First-principles data

CCSD(T)//ωB97X-D3(BJ) run on gas-phase dissociation Si(NMe2)2(OMe) → Si(NMe2)(OMe) + NMe2 (remark: not checked against measurements) finished: dissociation energy at 0 K = 1.89 eV
r2SCAN-D4//ωB97X-D3(BJ) run on gas-phase SnF[N(Si(CH3)3)2] → SnF + N(Si(CH3)3)2, hmds: bis(trimethylsilyl)amido (remark: not checked against measurements) finished: dissociation energy at 0 K = 3.41 eV
ωB97M-V//ωB97X-D3(BJ) run on gas-phase dissociation InCl2(hfac) → InCl2 + hfac, hfac: hexafluoroacetylacetonato (remark: not checked against measurements) finished: dissociation energy at 0 K = 3.78 eV
CCSD(T)//ωB97X-D3(BJ) run on the gas-phase dissociation BF3(py) → BF2(py) + F, py: pyridine (remark: not checked against measurements) finished: dissociation energy at 0 K = 5.84 eV
CCSD(T)//ωB97X-D3(BJ) run on gas-phase dissociation AsMe2Ph → AsMePh + CH3 (remark: not checked against measurements) finished: dissociation energy at 0 K = 2.66 eV
r2SCAN-D4//ωB97X-D3(BJ) run on gas-phase dissociation YH(NEtMe)2 → YH(NEtMe) + NEtMe (remark: not checked against measurements) finished: dissociation energy at 0 K = 3.43 eV
r2SCAN-D4//ωB97X-D3(BJ) run on gas-phase dissociation BCl2(hfac) → BCl2 + hfac, hfac: hexafluoroacetylacetonato (remark: not checked against measurements) finished: dissociation energy at 0 K = 5.26 eV
CCSD(T)//ωB97X-D3(BJ) run on gas-phase dissociation Rh(NH2)(chd) → Rh(chd) + NH2, chd: 1,3-cyclohexadiene (remark: not checked against measurements; some of this molecule's thresholds have a large triples correction) finished: dissociation energy at 0 K = 3.75 eV
CCSD(T)//ωB97X-D3(BJ) run on cleavage of the WOCl4–H2O bond in gas-phase WOCl4(OH2) (remark: not checked against measurements; some of this molecule's thresholds have a large triples correction) finished: dissociation energy at 0 K = 0.61 eV
B2GP-PLYP-D3(BJ)//ωB97X-D3(BJ) run on gas-phase dissociation PMe2(NiPr2) → PMe(NiPr2) + CH3 (remark: not checked against measurements) finished: dissociation energy at 0 K = 2.91 eV
r2SCAN-D4//ωB97X-D3(BJ) run on splitting of a free SbCl2(NiPr2) molecule into neutral SbCl(NiPr2) and Cl fragments (remark: not checked against measurements) finished: dissociation energy at 0 K = 3.52 eV
r2SCAN-D4//ωB97X-D3(BJ) run on cleavage of the NbCl5–C2H4 bond in gas-phase NbCl5(C2H4) (remark: not checked against measurements) finished: dissociation energy at 0 K = 0.22 eV
ωB97M-V//ωB97X-D3(BJ) run on the gas-phase dissociation NbCl5(NHMe2) → NbCl4(NHMe2) + Cl (remark: not checked against measurements) finished: dissociation energy at 0 K = 2.73 eV
B2GP-PLYP-D3(BJ)//ωB97X-D3(BJ) run on the gas-phase dissociation LaH(OiPr)2 → LaH(OiPr) + OiPr (remark: not checked against measurements) finished: dissociation energy at 0 K = 4.89 eV
ωB97M-V//ωB97X-D3(BJ) run on gas-phase dissociation RhCp(CO)(thf) → Rh(CO)(thf) + Cp, thf: tetrahydrofuran (remark: not checked against measurements) finished: dissociation energy at 0 K = 2.85 eV
ωB97M-V//ωB97X-D3(BJ) run on gas-phase dissociation NbCl4(OiPr) → NbCl4 + OiPr (remark: not checked against measurements) finished: dissociation energy at 0 K = 3.26 eV
CCSD(T)//ωB97X-D3(BJ) run on gas-phase dissociation TiCl2(OMe)2 → TiCl(OMe)2 + Cl (remark: not checked against measurements; some of this molecule's thresholds have a large triples correction) finished: dissociation energy at 0 K = 4.23 eV
r2SCAN-D4//ωB97X-D3(BJ) run on gas-phase dissociation SeMePh → SePh + CH3 (remark: not checked against measurements) finished: dissociation energy at 0 K = 2.31 eV
r2SCAN-D4//ωB97X-D3(BJ) run on gas-phase dissociation PtMe3(NH2) → PtMe2(NH2) + CH3 (remark: not checked against measurements) finished: dissociation energy at 0 K = 1.83 eV
ωB97M-V//ωB97X-D3(BJ) run on cleavage of the Cr(CO)4(N2)–CO bond in gas-phase Cr(CO)5(N2) (remark: not checked against measurements) finished: dissociation energy at 0 K = 1.54 eV
ωB97M-V//ωB97X-D3(BJ) run on the gas-phase dissociation As(NEt2)2(OH) → As(NEt2)2 + OH (remark: not checked against measurements) finished: dissociation energy at 0 K = 3.64 eV
B2GP-PLYP-D3(BJ)//ωB97X-D3(BJ) run on gas-phase dissociation PdMe2(PMe3) → PdMe2 + PMe3 (remark: not checked against measurements) finished: dissociation energy at 0 K = 1.42 eV
B2GP-PLYP-D3(BJ)//ωB97X-D3(BJ) run on gas-phase dissociation PdF(hfac) → PdF + hfac, hfac: hexafluoroacetylacetonato (remark: not checked against measurements) finished: dissociation energy at 0 K = 2.97 eV
PBE0-D3(BJ)//ωB97X-D3(BJ) run on gas-phase dissociation GeCl3(hfac) → GeCl3 + hfac, hfac: hexafluoroacetylacetonato (remark: not checked against measurements) finished: dissociation energy at 0 K = 2.80 eV